Crystal, System, Theory, Remark, Result
a-InGaZnO (In:Ga:Zn = 2:1:2), "O atom (bonded to 2 In and 1 Zn; 3.90 Å from the defect) at interstitial H (charge -1; as H on metal; nearest metals Ga at 1.7 Å, Ga at 1.8 Å, In at 2.7 Å, Zn at 3.0 Å and Ga at 3.3 Å)", r2SCAN, "not checked against measurements; a learned potential made the glass; usually not the lowest form at this charge; without the cell's charged background, about 0.2 eV higher per unit of positive charge; with the core hole its sign may differ", "initial-state chemical shift of the O 1s binding energy from its mean in the defect-free film -0.49 eV; ΔE_B(O 1s, initial state) with respect to the same site in the defect-free cell -0.11 eV"
amorphous InGaZnO4 with a low mass density of 5.24 g cm⁻³, "O atom (bonded to 1 In and 2 Ga; 3.53 Å from the defect) at interstitial H (charge +1; as a hydroxyl; nearest metals Ga at 2.5 Å, Zn at 2.5 Å, Zn at 2.9 Å, In at 3.1 Å and In at 3.4 Å)", r2SCAN, "not checked against measurements; a learned potential made the glass; without the cell's charged background, about 0.2 eV higher per unit of positive charge; with the core hole its sign may differ", "initial-state chemical shift of the O 1s binding energy from its mean in the defect-free film 0.56 eV; ΔE_B(O 1s, initial state) with respect to the same site in the defect-free cell 0.08 eV"
amorphous In-Ga-Zn oxide (In:Ga:Zn = 2:1:1), "O atom (bonded to 4 In; 3.34 Å from the defect) at interstitial H (charge -1; as a hydroxyl; nearest metals Zn at 2.5 Å, Zn at 2.6 Å, In at 2.6 Å, In at 2.8 Å and Ga at 2.8 Å)", r2SCAN, "not checked against measurements; a learned potential made the glass; metals trap two of the electrons, and in HSE06 such forms are almost never as stable as charge +1; includes a lasting rearrangement of the glass; without the cell's charged background, about 0.2 eV higher per unit of positive charge; with the core hole its sign may differ", "initial-state chemical shift of the O 1s binding energy from its mean in the defect-free film -0.17 eV; ΔE_B(O 1s, initial state) with respect to the same site in the defect-free cell 0.06 eV"
a-InGaZnO (In:Ga:Zn = 4:2:3), "O atom (bonded to 2 In, 1 Ga and 1 Zn; 3.24 Å from the defect) at an O vacancy holding one H (charge +1; as H on metal; the missing O was bonded to 1 In, 1 Ga and 2 Zn; nearest metals Zn at 1.9 Å, Zn at 2.0 Å, Ga at 2.9 Å, Ga at 3.0 Å and In at 3.7 Å)", r2SCAN, "not checked against measurements; a learned potential made the glass; includes a lasting rearrangement of the glass; without the cell's charged background, about 0.2 eV higher per unit of positive charge; with the core hole its sign may differ", "initial-state chemical shift of the O 1s binding energy from its mean in the defect-free film 0.50 eV; ΔE_B(O 1s, initial state) with respect to the same site in the defect-free cell -0.15 eV"
a-InGaZnO (In:Ga:Zn = 3:1:1), "O atom (bonded to 3 In and 1 Ga; 3.62 Å from the defect) at an O vacancy (charge +2; the missing O was bonded to 2 In and 2 Zn; nearest metals In at 2.0 Å, Zn at 2.3 Å, Zn at 2.3 Å, In at 3.0 Å and Zn at 3.4 Å)", r2SCAN, "not checked against measurements; a learned potential made the glass; includes a lasting rearrangement of the glass; without the cell's charged background, about 0.2 eV higher per unit of positive charge; with the core hole its sign may differ", "initial-state chemical shift of the O 1s binding energy from its mean in the defect-free film 0.44 eV; ΔE_B(O 1s, initial state) with respect to the same site in the defect-free cell -0.12 eV"
amorphous Ga-Zn oxide (Ga:Zn = 5:1), "O atom (bonded to 3 Ga; 2.64 Å from the defect) at an O vacancy (charge +2; the missing O was bonded to 1 Ga and 2 Zn; nearest metals Ga at 2.3 Å, Zn at 2.9 Å, Ga at 2.9 Å, Zn at 2.9 Å and Ga at 3.3 Å)", r2SCAN, "not checked against measurements; a learned potential made the glass; without the cell's charged background, about 0.2 eV higher per unit of positive charge; with the core hole its sign may differ", "initial-state chemical shift of the O 1s binding energy from its mean in the defect-free film 0.39 eV; ΔE_B(O 1s, initial state) with respect to the same site in the defect-free cell 0.38 eV"
a-InGaZnO (In:Ga:Zn = 10:1:1), "O atom (bonded to 2 In and 2 Ga; 2.66 Å from the defect) at interstitial H (charge -1; as a hydroxyl; nearest metals In at 2.6 Å, Ga at 2.6 Å, Ga at 2.8 Å, In at 2.8 Å and In at 3.1 Å)", r2SCAN, "not checked against measurements; a learned potential made the glass; it may ionize in a larger cell; metals trap two of the electrons, and in HSE06 such forms are almost never as stable as charge +1; includes a lasting rearrangement of the glass; without the cell's charged background, about 0.2 eV higher per unit of positive charge; with the core hole its sign may differ", "initial-state chemical shift of the O 1s binding energy from its mean in the defect-free film 0.03 eV; ΔE_B(O 1s, initial state) with respect to the same site in the defect-free cell 0.16 eV"
amorphous In-Ga-Zn oxide (In:Ga:Zn = 1:1:2), "O atom (bonded to 1 In and 3 Zn; to 4 Zn without the defect; 2.20 Å from the defect) at an O vacancy (charge +2; the missing O was bonded to 2 In and 2 Zn; nearest metals Zn at 2.1 Å, In at 2.1 Å, In at 2.5 Å, Zn at 2.7 Å and Zn at 3.3 Å)", r2SCAN, "not checked against measurements; a learned potential made the glass; without the cell's charged background, about 0.2 eV higher per unit of positive charge; with the core hole its sign may differ", "initial-state chemical shift of the O 1s binding energy from its mean in the defect-free film 0.68 eV; ΔE_B(O 1s, initial state) with respect to the same site in the defect-free cell 0.59 eV"
amorphous indium-zinc oxide (2:1 In:Zn), "O atom (bonded to 2 In and 2 Zn; 3.98 Å from the defect) at an O vacancy holding two H (charge +2; as one H on metal and a hydroxyl; the missing O was bonded to 2 In and 2 Zn; nearest metals In at 2.0 Å, Zn at 2.1 Å, In at 2.7 Å, Zn at 3.3 Å and Zn at 3.4 Å)", r2SCAN, "not checked against measurements; a learned potential made the glass; without the cell's charged background, about 0.2 eV higher per unit of positive charge; with the core hole its sign may differ", "initial-state chemical shift of the O 1s binding energy from its mean in the defect-free film 0.34 eV; ΔE_B(O 1s, initial state) with respect to the same site in the defect-free cell 0.10 eV"
amorphous indium-gallium oxide (2:1 In:Ga), "O atom (bonded to 3 In and 1 Ga; 2.69 Å from the defect) at interstitial H (charge -1; as a hydroxyl; nearest metals In at 2.4 Å, In at 2.6 Å, In at 2.7 Å, In at 2.8 Å and Ga at 3.1 Å)", r2SCAN, "not checked against measurements; a learned potential made the glass; metals trap two of the electrons, and in HSE06 such forms are almost never as stable as charge +1; without the cell's charged background, about 0.2 eV higher per unit of positive charge; with the core hole its sign may differ", "initial-state chemical shift of the O 1s binding energy from its mean in the defect-free film 0.04 eV; ΔE_B(O 1s, initial state) with respect to the same site in the defect-free cell 0.04 eV"
a-InGaZnO (In:Ga:Zn = 2:3:1), "O atom (bonded to 2 In and 1 Ga; 2.75 Å from the defect) at an O vacancy holding one H (charge +1; as H on metal; the missing O was bonded to 1 In and 2 Ga; nearest metals Ga at 1.8 Å, In at 2.2 Å, Ga at 2.9 Å, Ga at 3.4 Å and Ga at 3.6 Å)", r2SCAN, "not checked against measurements; a learned potential made the glass; includes a lasting rearrangement of the glass; without the cell's charged background, about 0.2 eV higher per unit of positive charge; with the core hole its sign may differ", "initial-state chemical shift of the O 1s binding energy from its mean in the defect-free film -0.21 eV; ΔE_B(O 1s, initial state) with respect to the same site in the defect-free cell -0.05 eV"
a-InGaZnO (In:Ga:Zn = 1:3:6), "O atom (of a hydroxyl; neighbours Zn at 1.95 Å (which has 4 O), Zn at 2.00 Å (4 O), Zn at 2.33 Å (5 O); H at 0.976 Å; 0.98 Å from the defect) at interstitial H (charge -1; as a hydroxyl; nearest metals Zn at 2.3 Å, Zn at 2.4 Å, Ga at 2.4 Å, Zn at 2.7 Å and Zn at 2.9 Å)", r2SCAN, "not checked against measurements; a learned potential made the glass; metals trap two of the electrons, and in HSE06 such forms are almost never as stable as charge +1; without the cell's charged background, about 0.2 eV higher per unit of positive charge; with the core hole its sign may differ", "initial-state chemical shift of the O 1s binding energy from its mean in the defect-free film 0.90 eV; ΔE_B(O 1s, initial state) with respect to the same site in the defect-free cell 0.80 eV"
amorphous Ga-Zn oxide (Ga:Zn = 2:1), "O atom (neighbours Ga at 1.87 Å (which has 5 O), Zn at 1.87 Å (3 O), Zn at 1.93 Å (4 O)), defect-free, quenched sample 2", r2SCAN, not checked against measurements; a learned potential made the glass, initial-state chemical shift of the O 1s binding energy from its mean in the defect-free film -0.43 eV
amorphous In-Ga-Zn oxide (In:Ga:Zn = 1:3:2), "O atom (bonded to 2 Ga and 1 Zn; 3.84 Å from the defect) at an O vacancy holding one H (charge -1; as H on metal; the missing O was bonded to 3 Ga; nearest metals Ga at 1.4 Å, In at 2.1 Å, Zn at 2.4 Å, Ga at 3.3 Å and Ga at 3.4 Å)", r2SCAN, "not checked against measurements; a learned potential made the glass; metals trap two of the electrons, and in HSE06 such forms are almost never as stable as charge +1; without the cell's charged background, about 0.2 eV higher per unit of positive charge; with the core hole its sign may differ", "initial-state chemical shift of the O 1s binding energy from its mean in the defect-free film 0.62 eV; ΔE_B(O 1s, initial state) with respect to the same site in the defect-free cell -0.01 eV"
amorphous indium-zinc oxide (1:5 In:Zn), "O atom (bonded to 1 In and 2 Zn; 3.93 Å from the defect) at interstitial H (charge +1; as a hydroxyl; nearest metals Zn at 2.4 Å, Zn at 2.5 Å, Zn at 2.5 Å, Zn at 2.6 Å and Zn at 2.7 Å)", r2SCAN, "not checked against measurements; a learned potential made the glass; includes a lasting rearrangement of the glass; without the cell's charged background, about 0.2 eV higher per unit of positive charge; with the core hole its sign may differ", "initial-state chemical shift of the O 1s binding energy from its mean in the defect-free film -0.31 eV; ΔE_B(O 1s, initial state) with respect to the same site in the defect-free cell -0.02 eV"
amorphous In2O3, "O atom (bonded to 4 In; 2.79 Å from the defect) at an O vacancy holding two H (charge 0; as two H on metals; the missing O was bonded to 4 In; nearest metals In at 2.1 Å, In at 2.4 Å, In at 2.7 Å, In at 2.8 Å and In at 3.5 Å)", r2SCAN, not checked against measurements; a learned potential made the glass; includes a lasting rearrangement of the glass; with the core hole its sign may differ, "initial-state chemical shift of the O 1s binding energy from its mean in the defect-free film 0.01 eV; ΔE_B(O 1s, initial state) with respect to the same site in the defect-free cell -0.04 eV"
amorphous indium-zinc oxide (1:2 In:Zn), "O atom (bonded to 2 In and 2 Zn; 3.55 Å from the defect) at an O vacancy holding one H (charge +1; as H on metal; the missing O was bonded to 1 In and 2 Zn; nearest metals Zn at 1.9 Å, In at 2.0 Å, Zn at 2.0 Å, In at 3.2 Å and Zn at 3.3 Å)", r2SCAN, "not checked against measurements; a learned potential made the glass; without the cell's charged background, about 0.2 eV higher per unit of positive charge; with the core hole its sign may differ", "initial-state chemical shift of the O 1s binding energy from its mean in the defect-free film 0.30 eV; ΔE_B(O 1s, initial state) with respect to the same site in the defect-free cell -0.01 eV"
amorphous In-Ga-Zn oxide (In:Ga:Zn = 4:1:1), "O atom (bonded to 2 In and 1 Zn; 2.69 Å from the defect) at interstitial H (charge -1; as H on metal; nearest metals In at 1.8 Å, In at 2.1 Å, Zn at 2.2 Å, Zn at 2.8 Å and Ga at 3.0 Å)", r2SCAN, "not checked against measurements; a learned potential made the glass; the structure isn't a minimum in HSE06; usually not the lowest form at this charge; without the cell's charged background, about 0.2 eV higher per unit of positive charge; with the core hole its sign may differ", "initial-state chemical shift of the O 1s binding energy from its mean in the defect-free film -0.66 eV; ΔE_B(O 1s, initial state) with respect to the same site in the defect-free cell -0.06 eV"
a-InGaZnO (In:Ga:Zn = 2:1:3), "O atom (bonded to 3 In and 1 Zn; 2.45 Å from the defect) at an O vacancy holding one H (charge -1; as H on metal; the missing O was bonded to 1 In and 2 Zn; nearest metals Zn at 1.9 Å, Zn at 2.2 Å, In at 2.4 Å, In at 2.8 Å and Zn at 3.1 Å)", r2SCAN, "not checked against measurements; a learned potential made the glass; it may ionize in a larger cell; metals trap two of the electrons, and in HSE06 such forms are almost never as stable as charge +1; without the cell's charged background, about 0.2 eV higher per unit of positive charge; with the core hole its sign may differ", "initial-state chemical shift of the O 1s binding energy from its mean in the defect-free film -0.12 eV; ΔE_B(O 1s, initial state) with respect to the same site in the defect-free cell -0.08 eV"
amorphous indium-zinc oxide (1:3 In:Zn), "O atom (bonded to 2 In and 2 Zn; 3.39 Å from the defect) at interstitial H (charge -1; as H on metal; nearest metals Zn at 1.8 Å, Zn at 1.9 Å, In at 2.1 Å, Zn at 2.9 Å and Zn at 3.0 Å)", r2SCAN, "not checked against measurements; a learned potential made the glass; usually not the lowest form at this charge; without the cell's charged background, about 0.2 eV higher per unit of positive charge; with the core hole its sign may differ", "initial-state chemical shift of the O 1s binding energy from its mean in the defect-free film -0.21 eV; ΔE_B(O 1s, initial state) with respect to the same site in the defect-free cell -0.01 eV"
a-InGaZnO (In:Ga:Zn = 5:1:3), "O atom (bonded to 1 In, 1 Ga and 1 Zn; 2.44 Å from the defect) at interstitial H (charge +1; as a hydroxyl; nearest metals Zn at 2.3 Å, In at 2.6 Å, In at 2.7 Å, In at 2.7 Å and Zn at 3.0 Å)", r2SCAN, "not checked against measurements; a learned potential made the glass; without the cell's charged background, about 0.2 eV higher per unit of positive charge; with the core hole its sign may differ", "initial-state chemical shift of the O 1s binding energy from its mean in the defect-free film 0.42 eV; ΔE_B(O 1s, initial state) with respect to the same site in the defect-free cell 0.29 eV"
a-InGaZnO (In:Ga:Zn = 3:1:2), "O atom (bonded to 1 In, 1 Ga and 2 Zn; 3.94 Å from the defect) at an O vacancy holding one H (charge -1; as H on metal; the missing O was bonded to 2 In, 1 Ga and 1 Zn; nearest metals Ga at 1.9 Å, Zn at 1.9 Å, In at 2.1 Å, In at 2.3 Å and In at 3.7 Å)", r2SCAN, "not checked against measurements; a learned potential made the glass; metals trap two of the electrons, and in HSE06 such forms are almost never as stable as charge +1; without the cell's charged background, about 0.2 eV higher per unit of positive charge; with the core hole its sign may differ", "initial-state chemical shift of the O 1s binding energy from its mean in the defect-free film 0.34 eV; ΔE_B(O 1s, initial state) with respect to the same site in the defect-free cell 0.02 eV"
amorphous gallium-zinc oxide (1:1 Ga:Zn), "O atom (bonded to 2 Ga and 1 Zn; 2.28 Å from the defect) at interstitial H (charge +1; as a hydroxyl; nearest metals Ga at 2.4 Å, Ga at 2.4 Å, Ga at 2.9 Å, Ga at 3.1 Å and Ga at 3.7 Å)", r2SCAN, "not checked against measurements; a learned potential made the glass; without the cell's charged background, about 0.2 eV higher per unit of positive charge; with the core hole its sign may differ", "initial-state chemical shift of the O 1s binding energy from its mean in the defect-free film 0.12 eV; ΔE_B(O 1s, initial state) with respect to the same site in the defect-free cell 0.11 eV"
amorphous indium-gallium oxide (1:1 In:Ga), "O atom (bonded to 2 In and 1 Ga; 3.49 Å from the defect) at interstitial H (charge -1; as H on metal; nearest metals Ga at 1.7 Å, Ga at 2.2 Å, In at 2.3 Å, In at 2.9 Å and Ga at 3.1 Å)", r2SCAN, "not checked against measurements; a learned potential made the glass; usually not the lowest form at this charge; includes a lasting rearrangement of the glass; without the cell's charged background, about 0.2 eV higher per unit of positive charge; with the core hole its sign may differ", "initial-state chemical shift of the O 1s binding energy from its mean in the defect-free film -0.21 eV; ΔE_B(O 1s, initial state) with respect to the same site in the defect-free cell 0.20 eV"
amorphous gallium-zinc oxide (1:2 Ga:Zn), "O atom (bonded to 1 Ga and 2 Zn; 3.78 Å from the defect) at an O vacancy (charge +2; the missing O was bonded to 1 Ga and 3 Zn; nearest metals Ga at 2.1 Å, Zn at 2.2 Å, Zn at 2.4 Å, Zn at 3.1 Å and Zn at 3.1 Å)", r2SCAN, "not checked against measurements; a learned potential made the glass; without the cell's charged background, about 0.2 eV higher per unit of positive charge; with the core hole its sign may differ", "initial-state chemical shift of the O 1s binding energy from its mean in the defect-free film -0.21 eV; ΔE_B(O 1s, initial state) with respect to the same site in the defect-free cell 0.29 eV"
amorphous Ga2O3, "O atom (bonded to 3 Ga; 3.88 Å from the defect) at interstitial H (charge +1; as a hydroxyl; nearest metals Ga at 2.4 Å, Ga at 2.5 Å, Ga at 2.6 Å, Ga at 2.7 Å and Ga at 3.2 Å)", r2SCAN, "not checked against measurements; a learned potential made the glass; without the cell's charged background, about 0.2 eV higher per unit of positive charge; with the core hole its sign may differ", "initial-state chemical shift of the O 1s binding energy from its mean in the defect-free film 0.25 eV; ΔE_B(O 1s, initial state) with respect to the same site in the defect-free cell 0.07 eV"
amorphous gallium-zinc oxide (1:5 Ga:Zn), "O atom (bonded to 1 Ga and 2 Zn; 2.49 Å from the defect) at an O vacancy holding one H (charge -1; as H on metal; the missing O was bonded to 1 Ga and 3 Zn; nearest metals Zn at 1.4 Å, Zn at 1.9 Å, Zn at 2.0 Å, Ga at 2.3 Å and Zn at 3.3 Å)", r2SCAN, "not checked against measurements; a learned potential made the glass; it may ionize in a larger cell; metals trap two of the electrons, and in HSE06 such forms are almost never as stable as charge +1; without the cell's charged background, about 0.2 eV higher per unit of positive charge; with the core hole its sign may differ", "initial-state chemical shift of the O 1s binding energy from its mean in the defect-free film -0.55 eV; ΔE_B(O 1s, initial state) with respect to the same site in the defect-free cell -0.12 eV"
amorphous indium-gallium oxide (3:1 In:Ga), "O atom (bonded to 4 In; to 3 In without the defect; 3.94 Å from the defect) at an O vacancy holding one H (charge +1; as H on metal; the missing O was bonded to 4 In; nearest metals In at 2.1 Å, In at 2.2 Å, In at 2.3 Å, In at 3.0 Å and Ga at 3.3 Å)", r2SCAN, "not checked against measurements; a learned potential made the glass; without the cell's charged background, about 0.2 eV higher per unit of positive charge; with the core hole its sign may differ", "initial-state chemical shift of the O 1s binding energy from its mean in the defect-free film -0.16 eV; ΔE_B(O 1s, initial state) with respect to the same site in the defect-free cell 0.20 eV"
amorphous In-Ga-Zn oxide (In:Ga:Zn = 1:1:4), "O atom (bonded to 1 Ga and 2 Zn; 3.27 Å from the defect) at an O vacancy holding one H (charge -1; as H on metal; the missing O was bonded to 4 Zn; nearest metals Zn at 1.9 Å, Zn at 2.1 Å, Zn at 2.1 Å, Zn at 2.8 Å and Zn at 3.0 Å)", r2SCAN, "not checked against measurements; a learned potential made the glass; it may ionize in a larger cell; metals trap two of the electrons, and in HSE06 such forms are almost never as stable as charge +1; without the cell's charged background, about 0.2 eV higher per unit of positive charge; with the core hole its sign may differ", "initial-state chemical shift of the O 1s binding energy from its mean in the defect-free film -0.15 eV; ΔE_B(O 1s, initial state) with respect to the same site in the defect-free cell 0.05 eV"
a-InGaZnO (In:Ga:Zn = 1:4:1), "O atom (bonded to 2 In and 1 Ga; 2.77 Å from the defect) at interstitial H (charge -1; as H on metal; nearest metals In at 1.9 Å, In at 2.0 Å, Zn at 2.8 Å, In at 2.9 Å and Ga at 3.2 Å)", r2SCAN, "not checked against measurements; a learned potential made the glass; usually not the lowest form at this charge; without the cell's charged background, about 0.2 eV higher per unit of positive charge; with the core hole its sign may differ", "initial-state chemical shift of the O 1s binding energy from its mean in the defect-free film -0.75 eV; ΔE_B(O 1s, initial state) with respect to the same site in the defect-free cell -0.09 eV"
amorphous indium-gallium oxide (1:2 In:Ga), "O atom (neighbours Ga at 1.91 Å (which has 4 O), Ga at 1.92 Å (5 O), In at 2.18 Å (6 O); 3.41 Å from the defect) at an O vacancy (charge +2; the missing O was bonded to 4 In; nearest metals In at 2.0 Å, In at 2.2 Å, In at 2.5 Å, Ga at 3.2 Å and In at 3.5 Å)", r2SCAN, "not checked against measurements; a learned potential made the glass; includes a lasting rearrangement of the glass; without the cell's charged background, about 0.2 eV higher per unit of positive charge; with the core hole its sign may differ", "initial-state chemical shift of the O 1s binding energy from its mean in the defect-free film 1.07 eV; ΔE_B(O 1s, initial state) with respect to the same site in the defect-free cell 0.46 eV"